Calculated properties

[optB88-vdW//rev-vdW-DF2] formation of cyclo[C(CH₂CH₃)CH₂CHCHCHCH]* and H* from cyclo[C(CH₂CH₃)CH₂CH₂CHCHCH]* on the Mo(321) facet (remark: the same calculation in rev-vdW-DF2 missed its lab check): barrier height from the adsorbed reactant to the transition state = 0.51 eV, transition-state energy relative to the gas-phase reactant = -2.33 eV